Simulation summary

[PBEsol] B2NP (R3m): calculated smallest direct gap = 1.306 eV